crystal; symmetry; functional; result
ScTa(PO4)2(SO4); Cc; r2SCAN; "electron effective mass along [001] 2.4 m_e; electron effective mass me* along the b direction 4.7 m_e"
Cs3AuI2; Immm; r²SCAN+rVV10; "electron effective mass me* along the b direction 0.44 m_e; electron effective mass along a 1.1 m_e; electron effective mass along [001] 2.0 m_e"
KPaGeO5; C2/c; r2SCAN; electron effective mass along [001] 40 m_e
AcMgPuO6; P312; r2SCAN; "electron effective mass in the ab plane 17 m_e; electron effective mass along [001] 7.4 m_e"
rhombohedral pyrochlore La3Zn2Sb3O14; -; r2SCAN; "electron effective mass in the ab plane 0.38 m_e; electron effective mass along [001] 0.42 m_e"
Ba3Sr2CaO6; C2/m; r2SCAN; "electron m* at 3° relative to the a axis 0.52 m_e; electron effective mass me* along the b direction 0.53 m_e; electron effective mass in a direction tilted 3 degrees from the perpendicular to the ab plane 0.59 m_e"
Mg2FeWO6; P1; r²SCAN+U; "electron mass 16° off the [110] direction 2.1 m_e; conduction-band effective mass at 16° to the b direction 4.1 m_e; electron effective mass in a direction tilted 8 degrees from the perpendicular to the ab plane 8.8 m_e"
Lu(OH)2Cl; P21/m; r²SCAN+rVV10; "electron effective mass me* along the b direction 0.77 m_e; electron mass 7° off the [101] direction 0.90 m_e; electron mass 11° off the [10−1] direction 1.9 m_e"
NaHg2InBr4; P1; r²SCAN+rVV10; "electron mass 11° off the [101] direction 0.71 m_e; electron mass 11° off the [10−1] direction 0.86 m_e; conduction-band effective mass at 6° to the b direction 4.6 m_e"
In2Sn2Se5; C2/m; r²SCAN+rVV10; "electron mass 11° off the [10−1] direction 0.23 m_e; electron effective mass me* along the b direction 0.37 m_e; electron mass 8° off the [101] direction 0.61 m_e"
Rb2CuP; Cmcm; r²SCAN+rVV10; "electron effective mass along [001] 0.30 m_e; electron effective mass me* along the b direction 0.57 m_e; electron effective mass along a 0.61 m_e"
LaYS3; Pnma; r2SCAN; "electron effective mass me* along the b direction 0.45 m_e; electron effective mass along [001] 0.50 m_e; electron effective mass along a 0.51 m_e"
K3AuSe13; P2/c; r²SCAN+rVV10; "electron effective mass in a direction tilted 3 degrees from the perpendicular to the ab plane 0.31 m_e; electron m* at 3° relative to the a axis 0.77 m_e; electron effective mass me* along the b direction 5.9 m_e"
ZrSnSe2S2; Pmn21; r²SCAN+rVV10; "electron effective mass me* along the b direction 0.32 m_e; electron effective mass along a 0.47 m_e; electron effective mass along [001] 5.3 m_e"
K2Mn2(P2O7)F2; Pbcn; r²SCAN+U; "electron effective mass along a 0.52 m_e; electron effective mass along [001] 0.52 m_e; electron effective mass me* along the b direction 0.53 m_e"
CuNi2AsO6; R3; r²SCAN+U; "electron effective mass in the ab plane 7.8 m_e; electron effective mass along [001] 21 m_e"
LaNiO2(O2); P-1; r²SCAN+U; "electron effective mass at 28° from the normal to the ac plane 2.1 m_e; electron effective mass in a direction tilted 8 degrees from the perpendicular to the ab plane 4.9 m_e; electron m* at 28° relative to the a axis 14 m_e"
MgGaAlO4; Imma; r2SCAN; "electron effective mass along a 0.32 m_e; electron effective mass along [001] 0.36 m_e; electron effective mass me* along the b direction 0.39 m_e"
Cs2Tl2ZnF6; C2/m; r2SCAN; "electron effective mass m* along a direction tilted 19° from the reciprocal axis a* 0.52 m_e; electron effective mass me* along the b direction 0.86 m_e; conduction-band effective mass at 19° from the c axis 1.8 m_e"
K2Hg(SeO3)2; R-3m; r2SCAN; "electron effective mass in the ab plane 0.42 m_e; electron effective mass along [001] 1.2 m_e"
Cs2AuBr5; I4mm; r²SCAN+rVV10; "electron effective mass in the ab plane 2.2 m_e; electron effective mass along [001] 37 m_e"
RbK2Tl3I6; C2/m; r²SCAN+rVV10; "electron mass 20° off the [10−1] direction 1.2 m_e; conduction-band effective mass normal to that direction 0.34 m_e"
Li3MnAmN3; R-3; r2SCAN; "electron effective mass in the ab plane 1.2 m_e; electron effective mass along [001] 8.8 m_e"
BaV2O6; C2/m; r2SCAN; "electron effective mass me* along the b direction 1.5 m_e; electron mass 9° off the [101] direction 4.9 m_e; electron mass 19° off the [10−1] direction 26 m_e"